First-principles data

compound, symmetry, case, experimental value, functional, remark, result
RuSb, Pnma, "averaged over orientations, single crystal with fully diffuse surfaces", -, PBEsol + a Boltzmann size-effect model, not checked against measurements; its bulk resistivity comes from a calculation that missed its lab check, electrical resistivity at T = 295 K for a square cross-section interconnect line with 5 nm width 99.5 micro-ohm cm; electrical resistivity at T = 295 K for a square cross-section interconnect line with 10 nm width 85.6 micro-ohm cm; electrical resistivity at T = 295 K for a square cross-section interconnect line with 20 nm width 79.0 micro-ohm cm; electrical resistivity at T = 295 K for a square cross-section interconnect line with 50 nm width 75.2 micro-ohm cm
"I_Si in CoSi(100) (Co/Si-terminated, site depth 0.6 Å)", -, I relaxes off the site, -, RPBE on rescaled rev-vdW-DF2 geometries, the same calculation in rev-vdW-DF2 missed its lab check on pure metals, energy of the impurity at this site relative to the same kind of site 4.4 Å deep (negative means more stable here) -4.96 eV
bare Si(100) p(2×2) surface with tilted dimers, -, "C atom (bonded to 3 H and N; one of 2 alike) of intact adsorbed HNMe2, coverage 0.85 per nm²", -, r2SCAN+rVV10, -, C–H bond length 1.09 Å; C–N bond length 1.49 Å; vertical distance above the highest heavy atom of the adsorbate-free surface 2.4 Å
(101) surface of α-cristobalite SiO2 with a single-silanol density of 4.9 nm⁻², -, "ordered monolayer of the aminosilane C22H49NSi (O-H* + R-SiMe2(NMe2) → O-SiMe2R* + HNMe2, R = octadecyl), 2.45 molecules per nm², 2 per cell", -, rev-vdW-DF2, -, no. of gauche bonds in tails 0 per cell; average number of bonds to the surface 1 per molecule; average Si–O bond length (molecule–surface) 1.69 Å
CH2F2 adsorbed on the clean NiAl(110) surface, -, "coverage 1.08 per nm², intact", -, r2SCAN+rVV10, -, net atoms-in-molecules (Bader) charge on the adsorbate -0.06 e; adsorption-induced work function change -0.40 eV
orthorhombic-phase (100) HfO2 on top of a-SiO2, -, added O atom (bonded to 1 O at 1.42 Å and 1 Si at 1.68 Å with an angle of 105°; 1.3 Å into the amorphous SiO2 from the interface) at interstitial O (charge 0; 1.3 Å into the amorphous SiO2 from the interface) in a stack, -, HSE06 ΔSCF, atoms' shifts narrowly missed their lab check; one small model of the interface; includes this model's interface dipole, core-level O 1s binding-energy shift (relative to the mean line inside the orthorhombic HfO2 without the defect) 2.77 eV
COS on the bare copper (111) surface, -, "coverage 1.14 per nm², intact", -, r2SCAN+rVV10, "at best metastable, as a reacted form is lower in r2SCAN+rVV10", net atoms-in-molecules (Bader) charge on the adsorbate -0.01 e; adsorption-induced work function change -0.38 eV
unsupported (111) nanosheet of 5 cation layers taken from the cubic P-43m polymorph of ZrO2, -, with 1 HF taken up on each face per 45 Å² cell, -, LDA on r2SCAN+rVV10 geometries, not checked against measurements, total energy of the corresponding bulk phase relative to the bulk m-phase (P21/c) 65.1 meV per cation
dissociation of adsorbed SiCl2N(CH3)2 into SiClN(CH3)2* and Cl* on Si-terminated t-WSi2(112) (tetragonal), -, -, -, harmonic transition-state theory on rev-vdW-DF2, this method missed its lab check on barriers, "lg(k_fwd/s⁻¹) at 200 °C 10.5; lg(k_fwd/s⁻¹) at 300 °C 10.9; lg(k_fwd/s⁻¹) at 400 °C 11.2; log₁₀(k_−1/s⁻¹), reverse step, per site with θ = 1 for each reacting adsorbate, T = 300 °C 9.6"
non-crystalline In–Ga–Zn oxide with [In]:[Ga]:[Zn] = 1:1:4, -, "O atom (bonded to 1 In and 3 Zn; 2.91 Å from the defect) at an O vacancy holding one H (charge -1; as H on metal; the missing O was bonded to 4 Zn; nearest metals Zn at 1.5 Å, Zn at 1.7 Å, In at 2.1 Å, Zn at 2.7 Å and Zn at 3.3 Å)", -, DFT (r2SCAN), "such values missed their lab check; a learned potential made the glass; it may ionize in a larger cell; metals trap two of the electrons, and in HSE06 such forms are almost never as stable as charge +1; the sign means little, as η is near 1", nuclear quadrupole coupling constant C_Q of ¹⁷O 2.82 MHz; electric-field-gradient (EFG) asymmetry η 0.99
gaseous ZnMe(OSiH3), -, name: methyl(siloxo)zinc, -, r2SCAN-D4//ωB97X-D3(BJ), not checked against measurements, first vertical ionization energy 9.84 eV; IE_ad 9.61 eV; adiabatic electron affinity (AEA) 0.21 eV; vertical detachment energy of the anion 1.23 eV
"Si(OEt)4 adsorbed on bare Ge(100), with buckled dimers (p(2×2))", -, "coverage 0.78 per nm², intact", -, r2SCAN+rVV10, this method missed its lab check, E_ad (negative values indicate attraction to the surface) -1.32 eV
NbSi2 (10-12), P6422, outer planes as cut: NbSi/Si/Si/Si at depths of 0.0/0.4/0.8/0.9 Å, NbSi2 (P6222): work function = 4.18 eV (298 K), rev-vdW-DF2, not checked against measurements; the surface reconstructs far from this termination, workfunction 4.19 eV
"polar orthorhombic (Pca2_1) Hf0.5Zr0.5O2, Y on 3.12% of cation sites, Ga on 3.12% of cation sites, compensating O vacancies on 1.56% of O sites", -, "stress-free, one quasi-random Hf15Zr15YGaO63 cell, uniform polarization reversal through the tetragonal structure", -, r2SCAN+rVV10, -, volume per cation site (TS) 33.62 Å^3; calculated band gap (at the transition state) 4.18 eV
cyclo[CH2CH2CH2CH2CH2CH2] adsorbed on N/Ti-terminated TiN(100), -, -, -, r2SCAN+rVV10//rev-vdW-DF2, the same calculation in rev-vdW-DF2 missed its lab check on binding energies, Gibbs adsorption energy within the harmonic approximation at 200 °C and 10 Pa 0.53 eV; Gibbs adsorption energy within the harmonic approximation at 300 °C and 10 Pa 0.75 eV; Gibbs adsorption energy within the harmonic approximation at 400 °C and 10 Pa 0.97 eV
pair of neutral Be and Sb atoms in vacuum, -, "lowest electronic state found, spin-unrestricted", -, scalar-relativistic r2SCAN, -, number of spin-up minus spin-down electrons with the atoms 0.4 Å apart 1; number of spin-up minus spin-down electrons with the atoms 0.45 Å apart 1; number of spin-up minus spin-down electrons with the atoms 0.5 Å apart 1; number of spin-up minus spin-down electrons with the atoms 0.6 Å apart 1; number of spin-up minus spin-down electrons with the atoms 0.7 Å apart 1; number of spin-up minus spin-down electrons with the atoms 0.8 Å apart 1